Silicon in an interstitial position in rhombohedral lanthanum aluminate (R-3c) (most stable configuration on the diffusion path) was studied in PBEsol (remark: rough, as the host's stress is far from linear; depends on the cell's size; a rival form or path lies close; not checked against measurements), where its lowest eigenvalue of the elastic dipole tensor in charge state +4, with the Fermi level at the VBM (positive for lattice expansion) equals 15.2 eV, its intermediate principal value of the force dipole tensor (elastic dipole, positive for dilation of the crystal) in the +4 charge state, E_F at the valence band top equals 28.3 eV and its maximum eigenvalue of the elastic dipole tensor P_ij for q = +4 and E_F = E_VBM (positive = expansive) equals 54.7 eV.
Within r2SCAN, sulfur on a lattice site adjacent to boron on a lattice site in diamond cubic silicon (lowest-energy structure taken separately for each charge) is found to have a lowest principal elastic dipole moment at charge 0 (positive sign: defect expands the lattice) of -11.9 eV, a second-largest principal component of the elastic dipole tensor for charge state 0 (positive if the defect expands the lattice) of -11.9 eV and a largest eigenvalue of the defect force-dipole tensor at charge 0 (positive when the defect expands the lattice) of 1.0 eV.
Silicon-site gallium adjacent to silicon-site boron in 4H-silicon carbide (lowest-energy structure taken separately for each charge) was studied in r2SCAN (remark: not checked against measurements), where its lowest principal elastic dipole moment at charge 0 (positive sign: defect expands the lattice) equals -9.3 eV, its second-largest principal component of the elastic dipole tensor for charge state 0 (positive if the defect expands the lattice) equals 0.5 eV and its largest eigenvalue of the defect force-dipole tensor at charge 0 (positive when the defect expands the lattice) equals 1.4 eV.
Within HSE06, a monovacancy adjacent to gallium on a lattice site in diamond-cubic germanium (lowest-energy structure taken separately for each charge) is found to have a lowest eigenvalue of the elastic dipole tensor in charge state -2, with the Fermi level at the VBM (positive for lattice expansion) of -10.3 eV, an intermediate principal value of the force dipole tensor (elastic dipole, positive for dilation of the crystal) in the -2 charge state, E_F at the valence band top of -7.4 eV and a maximum eigenvalue of the elastic dipole tensor P_ij for q = -2 and E_F = E_VBM (positive = expansive) of 0.4 eV.
Within HSE06, aluminum-site zirconium adjacent to aluminum-site magnesium in w-aluminum nitride (lowest-energy structure taken separately for each charge) (remark: not checked against measurements) is found to have a lowest eigenvalue of the elastic dipole tensor in charge state -1, with the Fermi level at the VBM (positive for lattice expansion) of 5.0 eV, an intermediate principal value of the force dipole tensor (elastic dipole, positive for dilation of the crystal) in the -1 charge state, E_F at the valence band top of 26.0 eV and a maximum eigenvalue of the elastic dipole tensor P_ij for q = -1 and E_F = E_VBM (positive = expansive) of 27.6 eV.
Ge on La's site next to Ge on La's site in hexagonal La2O3 (P-3m1) (in its lowest form at each charge) was studied in r2SCAN (remark: not checked against measurements), where its lowest eigenvalue of the elastic dipole tensor in charge state -2, with the Fermi level at the VBM (positive for lattice expansion) equals 1.1 eV, its intermediate principal value of the force dipole tensor (elastic dipole, positive for dilation of the crystal) in the -2 charge state, E_F at the valence band top equals 8.4 eV and its maximum eigenvalue of the elastic dipole tensor P_ij for q = -2 and E_F = E_VBM (positive = expansive) equals 13.5 eV.
Zirconium-site yttrium adjacent to zirconium-site yttrium in ordered Hf0.5Zr0.5O2 (Pc) (ordered alloy, lowest-energy configuration for each charge state) was studied in r2SCAN (remark: the pair may not be bound; not checked against measurements), where its lowest eigenvalue of the elastic dipole tensor in charge state -2, with the Fermi level at the VBM (positive for lattice expansion) equals 11.7 eV, its intermediate principal value of the force dipole tensor (elastic dipole, positive for dilation of the crystal) in the -2 charge state, E_F at the valence band top equals 22.1 eV and its maximum eigenvalue of the elastic dipole tensor P_ij for q = -2 and E_F = E_VBM (positive = expansive) equals 23.1 eV.
Within DD-r2SCAN, a gallium interstitial adjacent to gallium-site magnesium in beta-gallium oxide (C2/m) (lowest-energy structure taken separately for each charge) (remark: not checked against measurements) is found to have a lowest eigenvalue of the elastic dipole tensor in charge state +2, with the Fermi level at the VBM (positive for lattice expansion) of 3.9 eV, an intermediate principal value of the force dipole tensor (elastic dipole, positive for dilation of the crystal) in the +2 charge state, E_F at the valence band top of 12.8 eV and a maximum eigenvalue of the elastic dipole tensor P_ij for q = +2 and E_F = E_VBM (positive = expansive) of 23.2 eV.